Calculations on isolated Bi atom on substrate-free 1H-MoS<sub>2</sub> single layer with a through-thickness S divacancy, one S atom missing from each face at the same lateral site with HSE06+rVV10 on r²SCAN+rVV10 geometries (remark: the same calculation in r2SCAN+rVV10 missed its lab check) yield a binding energy (at its deepest site, against the free atom, positive if bound) of 3.11 eV, an energy relative to the free atom (at the transition state for passing through) of 0.60 eV, an energy relative to an adatom on the pristine sheet (at its deepest site) of -2.74 eV and an energy relative to an adatom on the pristine sheet (at the transition state for passing through) of 0.97 eV.

With r²SCAN+rVV10//rev-vdW-DF2, we obtain for the reaction SiHI* → SiI* + H* on Ni-terminated δ-Ni2Si(100) (axes b < a < c) (remark: the same calculation in rev-vdW-DF2 missed its lab check) an activation barrier from the adsorbed reactant of 0.33 eV.

With r²SCAN+rVV10, we obtain for scandium- and hydrogen-doped tetragonal HfO<sub>2</sub> (space group P42/nmc) with Sc on 3.12% of the cation sites and H on 1.56% of the anion sites (stress-free, one quasi-random Hf31ScO63H cell) (remark: not checked against measurements) a Hill bulk modulus of 202 GPa and a Hill shear modulus of 69 GPa.

Calculations on an O atom (neighbours Ga at 1.78 Å (which has 4 O), Ga at 1.78 Å (3 O); 3.3 Å from the defect) at an O vacancy (charge +1; the missing O was bonded to 4 Ga; nearest metals Ga at 1.7 Å, Ga at 2.1 Å, Ga at 2.2 Å, Ga at 2.3 Å and Ga at 3.3 Å) in Ga<sub>2</sub>O<sub>3</sub> in the amorphous phase with DFT-r2SCAN (remark: a learned potential made the glass; this form is never the stable one in HSE06) yield a net s spin on the atom (in its PAW sphere) of 0.003 electrons and a net p spin on the atom (in its PAW sphere) of 0.053 electrons.

Calculations on C on O's site next to Si on Zr's site in monoclinic ZrO2 (P21/c) (charge +2, at a 3-fold site of O, C1 symmetry, local vibrational mode: the 2nd highest of 2) with DFT-r2SCAN (remark: its lab check passed, but had no case like this) yield a harmonic wavenumber of 861 cm-1, a harmonic wavenumber (¹³C in place of ¹²C at the defect's C) of 844 cm-1, a harmonic wavenumber (³⁰Si in place of ²⁸Si at the defect's Si) of 860 cm-1 and a harmonic wavenumber (¹⁸O in place of ¹⁶O at an O 1.42 Å from the defect's C) of 849 cm-1.

With transition-state theory on r²SCAN+rVV10, we obtain for the reaction O-H* + SnCl4 → O-SnCl3* + HCl on amorphous SiO<sub>2</sub> film surface with an areal OH density of 4.1/nm² (1.45 nm² cell, gas at 10 Pa) (remark: this method missed its lab check on sticking probabilities; a lower path may exist; one patch of a glass that a learned potential made; the slab has a lower form) a log10 of the net rate per site in s⁻¹, ignoring competing reactions (150 °C) of -0.2, a log10 of the net rate per site in s⁻¹, ignoring competing reactions (250 °C) of -0.1, a log10 of the net rate per site in s⁻¹, ignoring competing reactions (350 °C) of -0.2 and a log10 of the net rate per site in s⁻¹, ignoring competing reactions (450 °C) of -0.2.

With r²SCAN+rVV10, we obtain for CF on clean Si(100)-p(2×2) with buckled dimers (coverage 0.85 per nm², intact) (remark: at best metastable, as a reacted form is lower in r2SCAN+rVV10) a deformation energy of the surface of 0.35 eV, a deformation energy of the adsorbate of 0.06 eV, an interaction energy of the deformed adsorbate and surface of -3.99 eV, a nonlocal dispersion term of the adsorption energy of -0.10 eV, a zero-point energy change on adsorption of 0.09 eV and a highest harmonic wavenumber of the adsorbate of 1227 cm-1.

Calculations on a Cl atom (bonded to Cu of the surface) of reacted HCl (split into Cl (on Cu) and H (on O)) on Cu<sub>2</sub>O(111) (clean surface) (coverage 0.81 per nm²) with r²SCAN on r²SCAN+rVV10 geometries (remark: another termination may be more stable; the surface is metastable, as it has a lower form; includes a rearrangement of the slab; other products may be lower) yield a Bader charge of Cl (ground state) of -0.60 e, a Bader charge of Cl (with the core hole, counting its charge) of 0.05 e and an adsorbate's gain of Bader electrons with the core hole (which overstates the charge transfer) of 0.36.

With r²SCAN+rVV10, we obtain for 6.25 cat.% Al + 3.12 cat.% Ge co-doped tetragonal ZrO<sub>2</sub> (P42/nmc) with compensating O vacancies on 1.56% of O sites (stress-free, one quasi-random Zr29Al2GeO63 cell) (remark: the tetragonal cell is distorted, and is tetragonal only on average) a mean Born effective charge of Al of 3.12 e, a mean Born effective charge of Zr of 5.36 e, a mean Born effective charge of Ge of 3.96 e and a mean Born effective charge of O of -2.63 e.

Calculations on the reaction Rh(CH3)(PF3)2* → Rh(PF3)2* + CH3* on Al/Rh-terminated RhAl(110) with r²SCAN+rVV10//rev-vdW-DF2 (remark: the same calculation in rev-vdW-DF2 missed its lab check) yield an activation barrier from the adsorbed reactant of 0.10 eV.

With LAK on r²SCAN geometries, we obtain for an In atom (neighbours O at 2.08, 2.11, 2.12, 2.16 and 2.18 Å; nearest metal In at 3.09 Å; 2.73 Å from the defect) at interstitial H (charge 0; as H on metal; nearest metals Zn at 1.7 Å, In at 2.7 Å, In at 2.7 Å, In at 2.8 Å and In at 3.0 Å) in amorphous mixed oxide of indium, gallium and zinc in the atomic proportions 4:1:1 (remark: a learned potential made the glass; the isotropic part lacks core polarization; this form is never the stable one in HSE06) an isotropic ¹¹⁵In hyperfine coupling of -40.9 MHz, a principal ¹¹⁵In hyperfine value (smallest in size) of -39.6 MHz, a principal ¹¹⁵In hyperfine value (middle in size) of -41.1 MHz and a principal ¹¹⁵In hyperfine value (largest in size) of -42.1 MHz.

With r²SCAN ΔSCF on r²SCAN+rVV10 geometries, we obtain for a C atom (bonded to 3 H and Al; C-Al 1.99 Å) of intact adsorbed AlMe3 on amorphous HfO2 with 6.7 OH per nm² (coverage 0.84 per nm²) (remark: not checked against measurements; one small patch, and a learned potential made the glass; a bond of the surface opens) a core-level C 1s binding-energy shift (relative to C bonded to 3 H and Al in gaseous AlMe3) of -1.49 eV, an initial-state part of the C 1s shift (relative to C bonded to 3 H and Al in gaseous AlMe3) of -0.57 eV and a final-state (screening) part of the C 1s shift (relative to C bonded to 3 H and Al in gaseous AlMe3) of -0.92 eV.